Simulation summary

- O8SSeTe2 (Cm, monoclinic): hybrid DFT (HSE06) formation energy referenced to the Ima2 phases of TeSeO<sub>4</sub> and TeSO<sub>4</sub> -0.486 meV/atom